formula & symmetry & case & method & remark & result \\
\hline
Pb4GeSe3Te2 & Cm & - & GGA-PBE & - & mean electron mass 0.18 electron masses \\
Au2CuSn & F-43m & at 1.5 GPa & GGA-PBEsol & - & lattice constant a 6.500 Å; density 13.94 g/cm³; mean distance to the nearest neighbour 2.815 Å; mean distance from the Au site to its 8 nearest neighbours 2.815 Å \\
K2TaNbO6 & Pm & -4.5% biaxial strain in the (001) plane & GGA-PBEsol & - & longest distance from K to its first shell of neighbours 3.285 Å; strain normal to the (001) plane 14.16 % \\
NbP & P63/mmc & started as wurtzite & r²SCAN & doubtful: it includes the strain energy of another functional's geometry & energy relative to the I41md structure 426.6 meV/atom \\